compound; symmetry; functional; result
Fr4HfTe4; #121; r2SCAN+rVV10 shifted to the HSE06 gap; "threshold energy for direct absorption of 1 per micrometer 3.04 eV; theoretical absorption onset relative to the band gap 0.03 eV; threshold energy for direct absorption of 10 per micrometer 3.37 eV; absorption coefficient at 589 nm from direct transitions 0.00 per μm; ideal solar cell efficiency for a 0.5 μm thick absorber with direct absorption only 4.0 %"
GePoO4; #141; r²SCAN; formation energy from the elements -1.42 eV/atom
Sc6Mn2In; #71; r²SCAN; "⟨q_Bader⟩(Sc) 1.13 e; ⟨q_Bader⟩(Mn) -2.19 e; ⟨q_Bader⟩(In) -2.43 e"
NpH3F9; #9; r2SCAN+rVV10; site-projected magnetic moment of Np 0.97 μB
La8IrAs3Te4; #166; r2SCAN+rVV10; net spin moment 0.14 μB per atom
BaAu8Bi3; #156; r²SCAN; "number of electrons in occupied 5p states per Ba atom 6.0; occupied Ba 5p band center relative to the Fermi level -13.65 eV; number of electrons in occupied 5d states per Au atom 9.7; occupied Au 5d band center relative to the Fermi level -4.42 eV; number of electrons in occupied 6s states per Bi atom 2.0; occupied Bi 6s band center relative to the Fermi level -10.99 eV"
Sc2Rh3Ir3B4; #10; r²SCAN; "Drude plasma energy ħΩ_p 3.73 eV; Fermi velocity vF (rms) 4.99 ×10⁵ m/s; figure of merit ρ0λ 19.7 ×10⁻¹⁶ Ω m²; min. plasma freq. 3.39 eV; maximum plasma frequency 4.25 eV; figure of merit ρλ along the optimal transport axis 13.4 ×10⁻¹⁶ Ω m²"
Fr2NaCmBr6; #225; r2SCAN+rVV10; "total magnetic moment 7 μB per formula unit; magnetisation μ0M 0.22 T"
Sc5Zr5Ge6; #38; r²SCAN; "single-crystal elastic constant C11 204 GPa; single-crystal elastic constant C12 38.8 GPa; single-crystal elastic constant C13 39.4 GPa; single-crystal elastic constant C22 241 GPa; single-crystal elastic constant C23 80.5 GPa; single-crystal elastic constant C33 248 GPa"
CaZn2GaAl; #119; r²SCAN; "unscreened Drude plasma frequency ħω_p 6.41 eV; lowest of the three principal unscreened plasma energies 5.82 eV; energy of the lowest plasmon mode 13.12 eV; absorptance averaged over the solar spectrum in the opaque limit 37 %; VLT (10 nm film) 20 %; width of the energy range where the principal components of Re ε differ in sign 0.00 eV"
Mg2Rh4InGe; #123; r²SCAN; "G-modulus 86.9 GPa; Young modulus 222 GPa; Poisson's ratio ν 0.28; mass density 9.15 g/cm³; bulk modulus of elasticity 168 GPa; A^U 0.05"
C4H8Cl3MnN; Cmc21; r2SCAN+rVV10; VB1–VB2 splitting in the spin channel of the VBM 0.07 eV
SrY5; #38; r²SCAN; "single-crystal elastic constant C11 67.0 GPa; single-crystal elastic constant C12 14.8 GPa; single-crystal elastic constant C13 15.9 GPa; single-crystal elastic constant C22 68.9 GPa; single-crystal elastic constant C23 23.1 GPa; single-crystal elastic constant C33 66.2 GPa"
Cu2Mn(PO4)2; P1; r2SCAN+U; "energy above the hull (EAH) 6 meV per atom; mass density 4.17 g/cm³"
Y2Mg; #123; r²SCAN; density of electronic states at εF 1.05 per eV per atom
CaScPd2; P4/mmm; r²SCAN; "absorptive part of the interband relative permittivity at 3 eV 5.1; absorptive part of the interband relative permittivity at 5 eV 9.4"